Simulation summary

Compound	Case	Method	Wiberg bond order from W to F	Lowest Wiberg bond order from W to hydroxide	Highest Wiberg bond order from W to hydroxide
[WF(OH)5]2- (solvent: water)	S = 1 state in an octahedral environment	ωB97M-V/SMD//B3LYP-D4 with no outer waters	0.46	0.51	0.69